First-principles data

With HSE06-D3(BJ)//r2SCAN+rVV10, we obtain for the reaction [C2F3O2]* + Ru(tmm)(CO)3 → [C2F3O2]Ru(tmm)(CO)2* + CO (Ru(tmm)(CO)3 = tricarbonyl(trimethylenemethane)ruthenium) at a full inhibitor layer of CF3COOH (bound by CF3COOH + OH* → C2O2F3* + H2O; 3.4 per nm²) on non-crystalline SiO2 with 4.1 surface OH groups per square nanometer (1.45 nm² of surface per supercell) (remark: not checked against measurements; an unconfirmed saddle; one patch of a glass that a learned potential made; the slab has a lower form) a transition-state energy relative to the separated reactants of 1.40 eV and a transition-state energy relative to the adsorbed state of 1.92 eV.
Calculations on gaseous RuBr(CO)2 (name: bromodicarbonylruthenium) with ωB97M-V//ωB97X-D3(BJ) yield a weight of Br-centered 4p orbitals in the vertical-ionization hole orbital of 52 %, a weight of Ru-centered 4d orbitals in the vertical-ionization hole orbital of 35 %, a weight of O-centered 2p orbitals in the vertical-ionization hole orbital of 6 %, a weight of C-centered 2p orbitals in the vertical-ionization hole orbital of 6 % and a r_rms (ionized orbital, vertical ionization) of 2.0 Å.
Calculations on polar orthorhombic (space group No. 29) ZrO2 co-substituted with Y (12.5% of cation sites) and Ce (6.25% of cation sites) plus compensating O-site vacancies (3.12% of O sites) (zero stress, single Zr26Y4Ce2O62 SQS, single domain, axis 1 ∥ long axis, axis 3 ∥ P (fluorite reference)) with HSE06 (remark: not checked against measurements; the polar phase is strongly distorted) yield a piezoelectric coefficient d33 of -0.4 pm/V, a piezoelectric coefficient d31 of 0.4 pm/V, a piezoelectric coefficient d32 of -1.9 pm/V, a piezoelectric coefficient d15 of 1.1 pm/V, a piezoelectric coefficient d24 of 11.8 pm/V and a piezoelectric strain coefficient d33,f of a laterally clamped film, along c of -0.89 pm/V.
Calculations on a Zn atom (bonded to 3 O; to 4 O without the defect; 1.83 Å from the defect) at an O vacancy (charge 0; the missing O was bonded to 1 In, 1 Ga and 2 Zn; nearest metals Ga at 1.7 Å, Zn at 1.8 Å, Zn at 1.9 Å, In at 2.6 Å and Ga at 3.3 Å) in a-In–Ga–Zn–O with cation ratio In:Ga:Zn = 3:1:2 with LAK on r2SCAN geometries (remark: such values missed their lab check; a learned potential made the glass) yield a C_Q (e²qQ/h) of ⁶⁷Zn of -18.2 MHz.
Calculations on Sn_Si in beta-trisilicon tetranitride (with 1 × 10²⁰ cm⁻³ of charge-neutral defects) with HSE06 (partly with r2SCAN force constants) + T-matrix and Boltzmann transport (remark: the same calculation in r2SCAN missed its lab check; this method makes the pure crystal's conductivity far too high) yield an avg. phonon-defect relaxation rate 1/τ_def (f = 2 THz) of 3.4 ns⁻¹, an avg. phonon-defect relaxation rate 1/τ_def (f = 3 THz) of 75 ns⁻¹, an avg. phonon-defect relaxation rate 1/τ_def (f = 4 THz) of 390 ns⁻¹, an avg. phonon-defect relaxation rate 1/τ_def (f = 6 THz) of 130 ns⁻¹, an avg. phonon-defect relaxation rate 1/τ_def (f = 8 THz) of 140 ns⁻¹ and an avg. phonon-defect relaxation rate 1/τ_def (f = 12 THz) of 120 ns⁻¹.
Calculations on an O atom (bonded to 2 Ga and 1 Zn at 1.86 to 2.00 Å) in low-density amorphous InGaZnO4 (5.53 g/cm³) (quenched structure 2, no defects) with LAK on r2SCAN geometries (remark: such values missed their lab check; a learned potential made the glass) yield an electric quadrupole coupling constant C_Q of the O-17 nucleus of 4.09 MHz.
Calculations on amorphous Ta36Si14N50 (a-Ta36Si14N50) (nonmagnetic calculation) with PBEsol on rescaled r2SCAN cells (remark: not checked against measurements; a learned potential made the glass) yield a mass density of 10.33 g cm⁻³.
Calculations on an In atom (bonded to 6 O; 3.38 Å from the defect) at an O vacancy holding two H (charge +2; as one H on metal and a hydroxyl; the missing O was bonded to 4 In; nearest metals In at 2.0 Å, In at 2.1 Å, In at 2.7 Å, In at 2.8 Å and In at 3.8 Å) in amorphous In2O3 with r2SCAN (remark: such values missed their lab check, which had only other elements; a learned potential made the glass) yield a ¹¹⁵In NQCC (C_Q) of -177 MHz and a quadrupolar asymmetry parameter η_Q of 0.14.
Calculations on La replacing Al at the coherent twin interface with (111) twin plane in aluminium (Al) in Fm-3m with r2SCAN (VASP) yield a Q_Bader(La), site nearest the fault plane of 0.5 e, a distance from La on the site closest to the fault plane to its nearest Al neighbor of 2.976 Å, an off-site shift Δr(La) at the site closest to the fault of 0.00 Å, a Bader charge of La far from the fault of 0.5 e, a shortest La–Al bond length far from the fault of 2.969 Å and a La off-site displacement (far from the fault plane) of 0.00 Å.
With transition-state theory on rev-vdW-DF2//r2SCAN+rVV10 (no better than guessing on published processes), we obtain for the initial uptake of tetrakis(tert-butoxo)hafnium after the inhibitor trimethoxy(propyl)silane (100 Pa; a full layer wherever it stays) on W(110) (bare) against a-Si3N4 terminated by NH2 at 4.3 per nm² and NH at 4.3 per nm² (at 10 Pa precursor) (remark: this method missed its lab check on sticking probabilities; first steps on ideal surfaces, not a film's selectivity; one patch of a glass that a learned potential made; the slab has a lower form; this approach missed its lab check on selectivity) a log10 of the W(110)/Si3N4 uptake rate ratio at 150 °C of -20.3.
Calculations on CO2 dissociation to CO + O on Ru(0001) with 9.8 preadsorbed CO per nm² (slab area 1.02 × 10⁻¹⁴ cm² per cell) with harmonic transition-state theory on r2SCAN+rVV10//rev-vdW-DF2 (remark: the same calculation in rev-vdW-DF2 missed its lab check on clean surfaces' barriers; the barrier may be too high, as the path starts above the reactants' lowest state) yield a log10(k_1/s⁻¹), forward step, T = 200 °C of 3.5, a log10(k_1/s⁻¹), forward step, T = 300 °C of 4.9, a log10(k_1/s⁻¹), forward step, T = 400 °C of 5.9 and a log10 of the reverse reaction rate per site in s⁻¹ at unit coverages and 300 °C of 0.4.
With HSE06, we obtain for P_i in ZB indium monophosphide (charge +2, spin 1/2, about C3v symmetry, nucleus: In with 4 P at 2.53 to 2.75 Å, 5.04 Å from the atom with the most spin, mean of 3 alike) (remark: this charge is never the stable one; the isotropic part lacks core polarization) a ¹¹⁵In HFC tensor principal value closest to zero of 7.91 MHz, a principal ¹¹⁵In hyperfine coupling constant of intermediate magnitude of 8.21 MHz and a ¹¹⁵In HFC tensor principal value of greatest magnitude of 15.5 MHz.